DFT results

When the reaction HfCl4 → HfCl3* + Cl* at a full inhibitor layer of acetylacetone (enol) (bound by Hacac → C5H7O2* + ½ H2; 2.7 per nm²), less one molecule per cell, on bare (110) face of tungsten (supercell area of 1.48 nm²) is calculated with optB88-vdW//r²SCAN+rVV10 (remark: not checked against measurements), the transition-state energy (relative to the separated reactants) is -2.47 eV, the activation barrier (from the adsorbed state) is 0.13 eV, the shift of the transition-state energy by the inhibitor (inhibited less uninhibited surface, each at its best site) is -0.03 eV and the reaction energy (from the separated reactants to the adsorbed products) is -2.50 eV. When the etch step (*O)SiF3 + HF(g) + HF(g) → *OH + HF(g) + SiF4(g) (HF breaking the last Si-O back bond, with a second HF as the proton's relay; once the site has reacted with 1 HF) on α-quartz SiO₂(0001) slab terminated with 9.7 fluorine atoms per nm² (in-plane cell area of 1.44 nm²) is calculated with HSE06-D3(BJ)//r²SCAN+rVV10 (remark: r2SCAN+rVV10 missed its lab check on barriers; a higher saddle may lie on the way; the saddle covers only a later part of the step), the transition-state energy (relative to the separated reactants) is 0.94 eV. We ran optB88-vdW//r²SCAN+rVV10 on the reaction [C4H9S]* + Ru(EtCp)(NC4H4) → EtCp* + [C4H9S]Ru(NC4H4) (Ru(EtCp)(NC4H4) = (ethylcyclopentadienyl)(pyrrolyl)ruthenium) at a full inhibitor layer of butanethiol (bound by BuSH → C4H9S* + ½ H2; 5.7 per nm²) on bare (0001) face of ruthenium (supercell area of 1.57 nm²) (remark: not checked against measurements; a structure isn't fully relaxed; an inhibitor lifts off the surface, over an unknown barrier; from a constrained structure, not a true saddle; its electronic state is in doubt) and found that its transition-state energy (relative to the separated reactants) is 5.39 eV and its activation barrier (from the adsorbed state) is 6.08 eV. When the reaction RuCpEt(CO)2 → RuC9H10O2* (in which the surface's Si-N bond parts; RuCpEt(CO)2 = dicarbonyl(cyclopentadienyl)(ethyl)ruthenium) at a full inhibitor layer of acetic acid (bound by AcOH + NH2* → C2H3O2* + NH3; 4.3 per nm²) on a-Si₃N₄ with 4.3 NH₂/nm² and 4.3 NH/nm² (supercell area of 1.16 nm²) is calculated with HSE06-D3(BJ)//r²SCAN+rVV10 (remark: not checked against measurements; its edge-sharing tetrahedra may be unusually reactive; one patch of a glass that a learned potential made; the slab has a lower form), the transition-state energy (relative to the separated reactants) is 0.89 eV, the activation barrier (from the adsorbed state) is 1.72 eV, the shift of the transition-state energy by the inhibitor (inhibited less uninhibited surface, each at its best site) is 0.61 eV and the reaction energy (from the separated reactants to the adsorbed products) is -0.49 eV. When the reaction [C5H7O2]* + Mo(NMe2)4 → NMe2* + [C5H7O2]Mo(NMe2)3* (Mo(NMe2)4 = tetrakis(dimethylamido)molybdenum) at a full inhibitor layer of acetylacetone (enol) (bound by Hacac + OH* → C5H7O2* + H2O; 3.6 per nm²) on amorphous Al₂O₃ surface with an OH density of 7.2 nm⁻² (supercell area of 1.11 nm²) is calculated with optB88-vdW//r²SCAN+rVV10 (remark: not checked against measurements; a higher saddle may lie on the way; from a constrained structure, not a true saddle; one patch of a glass that a learned potential made; the slab has a lower form), the transition-state energy (relative to the separated reactants) is 1.12 eV and the activation barrier (from the adsorbed state) is 2.01 eV. When the reaction Hf-O + NH3 → Hf-NH2 + H-O of one molecule with one Hf-O bond in amorphous HfO2 (at one 2.2 Å bond picked as typical, with the attacked Hf bonded to 6 O, and the leaving O to 4 Hf at angles of 99°, 102° and 105° to the bond) is calculated with r²SCAN+rVV10 (remark: barely checked against measurements; a learned potential made the glass; other bonds change too; probably about 0.2 eV too low, to judge by coupled cluster on molecules; the search is unsure in glasses with a metal; the attacked bond doesn't fully break), the transition-state energy (relative to the free gas and the empty glass) is 2.49 eV.